the gas-phase reaction HiPr-amd → CH3CH(CH3)NHC(CH3)NH + CH3CHCH2 (HiPr-amd: N,N'-diisopropylacetamidine) was studied in transition-state theory on PBE0-D3(BJ) with Lindemann falloff (remark: the same calculation in ωB97M-V missed its lab check on main-group rates), where its log10 of the rate constant in s⁻¹ at 300 °C in 100 Pa of N2 equals -10.5.

Interstitial Si in zinc-blende SiGe (F-43m) (an ordered alloy, charge -1, spin 1/2, about C1 symmetry, nucleus: Si with 4 Si at 2.35 to 2.46 Å and 1 Ge at 2.53 Å, part of the defect, 2.53 Å from the atom with the most spin) was studied in DD-PBE0 on HSE06 geometries (remark: the state is in doubt; probably depends on the cell's size; the isotropic part lacks core polarization), where its Si-29 contact hyperfine constant equals 18.4 MHz and its anisotropic HF interaction constant b for ²⁹Si (defined by A∥ = a + 2b) equals 0.57 MHz.

Aluminum at the gallium position paired with an oxygen interstitial (Al(Ga)–O(i)) in InGaZnO4 (IGZO) (No. 10) (cation-ordered cell, minimum-energy defect configuration for every charge state) was studied in HSE06 hybrid DFT (remark: not checked against measurements), where its formation energy change ΔE_form of the defect in charge state 0 for a -1.5% hydrostatic change in cell volume equals 109 meV, its formation energy change ΔE_form of the defect in charge state 0 for a +1.5% hydrostatic change in cell volume equals -104 meV, its E_form(ε_biax = -2%) − E_form(ε_biax = 0), (001) plane, q = 0 equals 25 meV, its E_form(ε_biax = +2%) − E_form(ε_biax = 0), (001) plane, q = 0 equals -6 meV, its formation energy relative to the unstrained crystal at -1% strain under [100] uniaxial stress, defect charge 0 equals 27 meV and its formation energy relative to the unstrained crystal at +1% strain under [100] uniaxial stress, defect charge 0 equals -26 meV.

Within detailed balance with unit sticking on optB88-vdW//rev-vdW-DF2, BCl3 adsorbed on the Cu(111) surface (remark: the same calculation in rev-vdW-DF2 missed its lab check on binding energies) is found to have a log10 of the thermal desorption rate constant k_des in s⁻¹ at 200 °C of 12.1, a log10 of the thermal desorption rate constant k_des in s⁻¹ at 300 °C of 12.7 and a log10 of the thermal desorption rate constant k_des in s⁻¹ at 400 °C of 13.1.

Within rev-vdW-DF2, an ordered monolayer of the thiol C4H10S (R-SH → RS* + ½ H2, R = butyl) on unmodified ruthenium (0001) (remark: not checked against measurements; a small difference, which magnifies errors) is found to have an energy change per molecule added on taking the packing density from 3.97 to 4.54 per nm² (negative if energy is released) of -2.3 eV and an energy change per molecule added on taking the packing density from 4.54 to 5.29 per nm² (negative if energy is released) of -2.4 eV.

Within r2SCAN+rVV10, H2 adsorbed on a full inhibitor layer of 1,2,4-triazole (bound by triazole + OH* → C2H2N3* + H2O; 3.4 per nm²) on amorphous SiO2 with 4.1 OH/nm² (A = 1.45 nm² per cell) (remark: one patch of a glass that a learned potential made; the slab has a lower form) is found to have a minimum interatomic distance between H of the adsorbed molecule and N of the substrate surface of 2.73 Å and a net charge of the adsorbed molecule by Bader charge analysis of 0.00 e.

Within RPBE//r2SCAN+rVV10, the reaction SiH2Cl2(g) → SiHCl2* + H* (dissociative adsorption) at two neighbouring atoms of a step's edge (bare Si and bare Si) on otherwise H-covered Si(001)-2×1 with unrebonded SB steps (4.73 nm² cell) (remark: not checked against measurements) is found to have a precursor-state adsorption energy before reaction (negative = bound) of 0.25 eV and an energy of reaction, from isolated reactants to product of -1.49 eV.

Within LAK + Boltzmann transport with a constant mean free path, TaGe2 (P6222) (r2SCAN structure) (remark: the same calculation in r2SCAN missed its lab check) is found to have an ordinary low-field Hall coefficient RH for B ∥ a at 295 K (negative for electrons) of 3.37 ×10⁻¹⁰ m³/C, a weak-field ordinary Hall constant at 295 K for a c-axis field (positive if hole-like) of 5.20 ×10⁻¹⁰ m³/C and a direction-averaged initial slope dρ_H/dB of the ordinary Hall resistivity at 295 K (negative if electron-like) of 3.98 ×10⁻¹⁰ m³/C.

Within r2SCAN meta-GGA, a Zn atom (bonded to 4 O; to 5 O without the defect; 3.71 Å from the defect) at an O vacancy holding one H (charge +1; as H on metal; the missing O was bonded to 4 Zn; nearest metals Zn at 1.8 Å, Zn at 1.8 Å, Zn at 2.4 Å, Zn at 2.9 Å and Zn at 3.1 Å) in amorphous indium-zinc oxide (1:5 In:Zn) (remark: not checked against measurements; a learned potential made the glass; without the cell's charged background, about 0.2 eV higher per unit of positive charge; with the core hole its sign may differ) is found to have an initial-state Zn 1s core-level shift (CLS) from the mean Zn binding energy in the defect-free film of -0.20 eV and a Zn 1s BE shift (initial state only, same atom, defective minus pristine) of 0.15 eV.

A metal with a share of the trapped electrons at interstitial H (charge -1; with two electrons trapped on metals) in amorphous In-Ga-Zn oxide (In:Ga:Zn = 4:1:1) was studied in r2SCAN meta-GGA (remark: such values missed their lab check, which had only other elements; a learned potential made the glass; some sites may ionize in a larger cell; some sites aren't minima in HSE06; most sites include a lasting rearrangement of the glass; most sites are probably less stable than at charge +1), where its unsigned ¹¹⁵In QCC (C_Q), avg. of 23 In sites equals 262 MHz, its unsigned quadrupolar coupling C_Q of the ¹¹⁵In nucleus, lowest value among 23 sites where the species is In equals 136 MHz, its largest absolute ¹¹⁵In quadrupole coupling constant C_Q among 23 sites where the atom is In equals 365 MHz, its 1σ scatter of absolute ¹¹⁵In C_Q values over 23 sites occupied by In equals 57 MHz, its mean magnitude of the ¹¹⁵In quadrupolar coupling constant C_Q over the 4 sites coordinated by 3 O equals 318 MHz and its mean magnitude of the ¹¹⁵In quadrupolar coupling constant C_Q over the 15 sites coordinated by 4 O equals 247 MHz.

Within r2SCAN on r2SCAN+rVV10 geometries, a slab model of the orthorhombic Pca21 HfO2 (001) surface (free-standing, 3 cation layers) (polar c axis, bare surfaces) (remark: not checked against measurements) is found to have an energy of the parent bulk crystal relative to the bulk monoclinic (P21/c) phase of 61.7 meV per cation.

the gas-phase dissociative electron attachment e⁻ + Zn(MeCp)2 → Zn(MeCp)⁻ (rearranged) + MeCp was studied in B2GP-PLYP-D3(BJ)//ωB97X-D3(BJ) (remark: not checked against measurements), where its Eth (thermochemical, 0 K) equals 0.70 eV.